Relaxed structures from a DFT study of these cases:
- cleavage on the (110) plane of SnO2 (P42/mnm); rutile-type structure
- the (110) surface of SnO2 (P42/mnm); rutile-type structure, cut between atomic planes 0.75 Å apart, with O outermost on both sides

They can include metastable forms, forms that only their symmetry keeps from distorting, and reference structures, such as a clean host or a free molecule. Many lattices were held, and may come from another functional. Learned potentials proposed many of the starting structures, and made any amorphous part.

A slab (20 O and 10 Sn atoms), relaxed in r2SCAN with the first 6 atoms held:
30
Lattice="3.2025 0 0 0 6.7345 0 0 0 30.6" pbc="T T F"
Sn 1.601 0 14.292
O 1.601 2.06 14.292
Sn 0 3.367 14.292
O 1.601 4.674 14.292
O 0 0 15.599
O 0 3.367 16.352
O 0 0 6.308
Sn 1.601 0 7.536
O 0 0 8.845
O 0 3.367 9.592
Sn 1.601 3.367 10.827
O 1.601 1.278 10.908
O 1.601 5.457 10.908
Sn 0 0 10.977
O 0 3.367 12.249
O 0 0 13.02
Sn 1.601 3.367 17.607
Sn 0 0 17.653
O 1.601 1.314 17.703
O 1.601 5.42 17.703
O 0 3.367 18.956
O 0 0 19.751
Sn 0 3.367 20.948
Sn 1.601 0 21.096
O 1.601 2.098 21.176
O 1.601 4.637 21.176
O 0 0 22.344
Sn 0 0 24.459
O 1.601 1.267 24.598
O 1.601 5.468 24.598

A slab (20 O and 10 Sn atoms), relaxed in r2SCAN with the first 10 atoms held:
30
Lattice="3.2025 0 0 0 6.7345 0 0 0 29.3" pbc="T T F"
Sn 1.602 0.002 12.985
O 1.602 2.062 12.985
Sn 0.001 3.369 12.985
O 1.602 4.676 12.985
O 0.001 0.002 14.292
O 0.001 3.369 15.045
Sn 0.001 0.002 16.352
O 1.602 1.309 16.352
Sn 1.602 3.369 16.352
O 1.602 5.429 16.352
O 1.602 2.298 5.768
Sn 0.001 1.892 6.787
O 0.001 0.144 7.584
O 0.001 3.262 8.289
O 1.602 5.406 9.591
Sn 0.001 6.727 9.584
O 1.602 1.33 9.684
Sn 1.602 3.376 9.659
O 0.001 3.408 10.934
O 0.001 6.718 11.667
O 0.001 3.387 17.669
O 0.001 6.697 18.402
O 1.602 2.041 19.653
O 1.602 4.699 19.746
Sn 1.602 6.729 19.678
Sn 0.001 3.378 19.752
O 0.001 0.108 21.048
O 0.001 3.226 21.753
Sn 0.001 1.479 22.55
O 1.602 1.073 23.568

A slab (20 O and 10 Sn atoms, net moment 0.2 μB), relaxed in r2SCAN with the first 10 atoms held:
30
Lattice="3.2025 0 0 0 6.7345 0 0 0 29.3" pbc="T T F"
Sn 1.601 0 12.985
O 1.601 2.06 12.985
Sn 0 3.367 12.985
O 1.601 4.674 12.985
O 0 0 14.292
O 0 3.367 15.045
Sn 0 0 16.352
O 1.601 1.307 16.352
Sn 1.601 3.367 16.352
O 1.601 5.427 16.352
O 1.601 4.393 5.765
Sn 0 4.808 6.775
O 0 6.55 7.586
O 0 3.453 8.294
O 1.601 1.308 9.591
Sn 0 6.719 9.582
Sn 1.601 3.339 9.659
O 1.601 5.385 9.707
O 0 3.309 10.939
O 0 0.015 11.674
O 0 3.384 17.697
O 0 6.713 18.417
Sn 1.601 0.018 19.732
Sn 0 3.436 19.739
O 1.601 2.114 19.801
O 1.601 4.716 19.858
O 0 0.284 21.054
O 0 3.062 21.805
Sn 1.601 1.851 22.311
O 1.601 1.012 23.946

A slab (20 O and 10 Sn atoms), relaxed in r2SCAN with the first 8 atoms held:
30
Lattice="3.2025 0 0 0 6.7345 0 0 0 28.6" pbc="T T F"
O 0 3.367 12.231
O 0 0 12.985
Sn 1.601 0 14.292
O 1.601 2.06 14.292
Sn 0 3.367 14.292
O 1.601 4.674 14.292
O 0 0 15.599
O 0 3.367 16.352
O 0 0.008 6.203
Sn 1.601 0.007 7.37
O 1.601 2.127 7.391
O 1.601 4.624 7.393
Sn 0 3.375 7.649
O 0 0.009 8.829
O 0 3.375 9.64
Sn 0 0.007 10.876
O 1.601 1.327 10.927
O 1.601 5.421 10.926
Sn 1.601 3.374 10.968
Sn 1.601 3.36 17.615
O 1.601 1.313 17.657
O 1.601 5.407 17.656
Sn 0 6.727 17.708
O 0 3.36 18.944
O 0 6.726 19.754
Sn 0 3.359 20.934
O 1.601 2.11 21.19
O 1.601 4.607 21.192
Sn 1.601 6.727 21.213
O 0 6.726 22.38
